compound; system; method; remark; piezoelectric constant d33 [pm/V]; piezoelectric constant d31 [pm/V]; piezoelectric constant d15 [pm/V]; piezoelectric constant d33,f of a clamped film (along c) [pm/V]
wz-AlN:Sc (16.7 at.% of cations) with Sc in unbroken [0001] columns; fully relaxed Al40Sc8N48 supercell, single-domain; HSE06 hybrid DFT; -; 10.0; -3.8; -2.5; 6.85
wurtzite AlN with Mg on 25% of the cation sites and Ge on 25% of the cation sites; stress-free, one quasi-random Al24Mg12Ge12N48 cell, single domain; DFT-LDA; the same calculation in r2SCAN+rVV10 missed its lab check; 6.0; -2.6; -3.8; 4.32